Calculated properties

We ran GGA-PBEsol on CoNi3GeSi3 in R3 (ε_biax = -1.5% in the (0001) plane) and found that its atomic volume is 11.1 Å^3/atom.
We ran GGA-PBEsol on TaW2Ti4Cr2 in C2/m and found that its compression modulus is 185 GPa.
When Sr2PtCu in P6_3/mmc (ε_biax = +3% in the (0001) plane, all other strains zero) is calculated with r²SCAN, the average nearest-neighbor distance is 2.899 Å, the minimum first-shell distance around Pt is 2.595 Å and the distance from Pt to its farthest first-shell neighbor is 2.595 Å.
When Mn2SnGe in I4mm is calculated with LDA, the DOS near EF (about ±0.2 eV) is 0.622 states/eV per atom and the ⟨vF⟩ is 1.375 10⁵ m/s.
When BaTeBr in Immm is calculated with r²SCAN, the ΔEf is -2.04 eV atom⁻¹.
When Rb2CuCrI6 in P-3m1 is calculated with HSE06, the total magnetic moment per atom is 0.30 Bohr magnetons per atom.
When ScCo2Ga4 in R-3m (on the lattice of ScIr2Ga4) is calculated with GGA-PBEsol, the compression modulus is 78 GPa.
We ran rVV10 on XeF2 in I4/mmm (at 2 GPa) (remark: without LO-TO splitting) and found that its ω_max(Γ) is 458 1/cm.
We ran GGA-PBEsol on Mn3FeRu12 in Im-3m (remark: doubtful) and found that its max. atomic spin moment ms is 1.978 μB.
When TeSe3O in P1 (ε_biax = +3% in the (001) plane) is calculated with DD-r2SCANH, the calculated bandgap is 1.80 eV.
When Ru4PtNi in Pm (chemically ordered, Amm2) is calculated with optPBE-vdW, the DOS near EF (about ±0.4 eV) is 1.182 states/eV per atom.
When Ge10Sn3SiC2 in Cm is calculated with r²SCAN, the DOS near EF (about ±0.4 eV) is 0.130 states/eV per atom.
We ran HSE03 on TaS2 in R-3m (uniaxial ε_[11-20] = -3%, ε⊥ = 0) and found that its calculated bandgap is 0.00 eV.
We ran HSE06+D3 on SO2 in Aea2 and found that its calculated minimum vertical band gap is 5.178 eV and its hole eff. mass (directional harmonic avg.) is 2.059 m_e.
When SrCd5Bi4 in P-3m1 (under uniaxial strain of +0.5% in the [11-20] direction) is calculated with SevenNet-0 (machine-learned potential) (remark: doubtful: the cells may differ in a second way, such as a distortion that only some of them made, so their differences needn't come from the stated change), the atomic volume is 32.4 Å^3/atom.
We ran r²SCAN on Ga3Al3P4As2 in P3m1 and found that its elastic modulus C13 is 39.41 GPa, its elastic modulus C33 is 172.8 GPa, its elastic modulus C44 is 45.48 GPa, its νH is 0.244, its Vickers hardness predicted by an empirical model is 7.791 GPa and its longitudinal wave velocity of the polycrystalline aggregate is 6.431 km s⁻¹.
We ran rigid-ion Morse (force field) on ordered Sr0.8Ca0.2O in I4/m and found that its softest optical mode frequency at q = 0 (negative if unstable) is 126.1 1/cm.
When Ir5Co in Amm2 (90° spiral spin structure) is calculated with AM05, the DOS near EF (about ±0.4 eV) is 1.281 states/eV per atom and the max. atomic spin moment ms is 1.041 μB.
We ran MACE-MPA-0 (machine-learned potential) on Hf8Ta in I4/mmm and found that its softest optical mode frequency at q = 0 (negative if unstable) is 50.48 1/cm.
When PtCoCu6 in P4/mmm is calculated with r²SCAN, the total magnetic moment per atom is 0.21 Bohr magnetons per atom.
We ran GGA-PBEsol on InAl4N2P3 in R3m and found that its atomic volume is 17.2 Å^3/atom.
When Nb6MnIn in Pm-3 is calculated with PET-OMat-S (machine-learned potential) (remark: without LO-TO splitting), the ω_max(Γ) is 270 1/cm.
We ran PET-OMat-S (machine-learned potential) on YMn3Ga9 in C2/m (under uniaxial strain of +3% in the [001] direction) and found that its strain energy Es is 4.381 meV/atom and its longitudinal stress in uniaxial tension (+) or compression (−) is 2.925 GPa.
When NiCuZn2Se4 in I-42m is calculated with r²SCAN, the ΔEf is -0.46 eV atom⁻¹.
When AuSbO2 in C2/m is calculated with HSE06, the calculated bandgap is 2.43 eV.
We ran HSE06 on Na2AlGaTe4 in Pc (keeping the Cu2AlGaTe4 lattice) and found that its average nearest-neighbor distance is 2.638 Å and its mean Na-site bond distance (CN = 4) is 2.962 Å.
When SnMo3S7Te in P3m1 is calculated with r2SCAN+D3(BJ), the atomic volume is 19.8 Å^3/atom.
When Zr4Co4AlGa in C2/m is calculated with GGA-PBEsol, the DOS near EF (about ±0.2 eV) is 0.990 states/eV per atom.
When ZnV2Se4 in C2/m is calculated with GGA-PBEsol, the atomic volume is 17.8 Å^3/atom.
We ran EAM (force field) on fcc Cu and found that its compression modulus is 139 GPa. Measurements on it find a bulk modulus of 138 GPa (293 K).
When In3S4 in Fd-3m (ε_biax = +2% in the (001) plane, all other strains zero) is calculated with r²SCAN, the average nearest-neighbor distance is 2.629 Å, the minimum first-shell distance around S is 2.607 Å and the distance from S to its farthest first-shell neighbor is 2.707 Å.
We ran PET-OMat-S (machine-learned potential) on Nb5Al2C2N in R-3m and found that its softest optical mode frequency at q = 0 (negative if unstable) is 72.45 1/cm.